Simulation summary

[r2SCAN] BrGe16MoSi31Sn15 (P1): net magnetic moment μ = 0.00 μB per atom
[HSE06] O5Sr4 (P4/mmm): calculated min. direct gap = 3.96 eV, calculated electronic band gap E_g with SOC included = 3.92 eV
[band alignment in G0W0 (on r2SCAN's bands)] Ba2BrO4P (Pbcm), (010) face: ionisation potential of the most stable crystal face from one-shot GW = 8.07 eV, G0W0 electron affinity of the most stable surface = 0.94 eV
[PBEsol] AuKLi (P4/nmm): formation energy from the elements = -0.22 eV per atom
[r2SCAN] AlMoTi2 (Pmma): formation energy from the elements = -0.35 eV per atom
[the study of doping limits (r2SCAN, against HSE06's band edges)] NaLi4Mg4Zn5BeAl5Te20 (I-4): n-type pinning energy below the CBM = 1.24 eV, E_pin(p-type) − E_VBM = 1.09 eV, lesser of the p-type doping limit above E_V and the n-type doping limit below E_C = 1.09 eV
[r2SCAN] AuRuTa2 (Pmma): net magnetic moment μ = 0.00 μB per atom
[r2SCAN+rVV10] ordered GaSb0.75As0.25 (I-42m): bulk modulus B = 60 GPa